Simulation summary

At the HSE06 hybrid DFT level, Ca5MgTe4S2 [#12] (remark: doubtful: it includes the strain energy of another functional's geometry) shows a mixing energy relative to Ca5MgS6 and Ca5MgTe6 in the C2/m structure of 50.39 meV/atom.